Calculations on an O vacancy near the interface of SiO2 on the polar faces of 4H-SiC (model 3) (5.3 Å into the amorphous SiO2 from interface 1, the Si face, (0001), of 4H-SiC against SiO2, at a site bonded to 2 Si) with HISS (remark: one site in one model; not converged with the cell's size; the same calculation in HSE06 missed its lab check) yield a thermodynamic transition level ε(+2/0) relative to the 4H-SiC valence band maximum of 1.42 eV.